formula  case  functional  remark  log10 of the reaction rate per free site (s⁻¹) from the gas phase at 1 Torr and 200 °C  log10 of the reaction rate per free site (s⁻¹) from the gas phase at 1 Torr and 300 °C  log10 of the reaction rate per free site (s⁻¹) from the gas phase at 1 Torr and 400 °C  log10 of the first-order rate constant in s⁻¹ for barrier crossing from the adsorbed state at 100 °C  log10 of the first-order rate constant in s⁻¹ for barrier crossing from the adsorbed state at 200 °C  log10 of the first-order rate constant in s⁻¹ for barrier crossing from the adsorbed state at 300 °C
α-cristobalite SiO2(101) at a hydroxyl coverage of 4.9 nm⁻² (one OH per silanol Si)  reaction O-AlEt(OH)* + H2O → O-Al(OH)2* + C2H6 (co-reactant's ligand exchange; following O-H* + AlEt3 → O-AlEt2* + C2H6 and then O-AlEt2* + H2O → O-AlEt(OH)* + C2H6; the grafted Al is bonded to one O and one OH of the surface), 1.63 nm² cell  transition-state theory on RPBE//r²SCAN+rVV10  r2SCAN+rVV10 missed its lab check on barriers  -4.6  -3.5  -2.7  -5.3  -1.5  0.9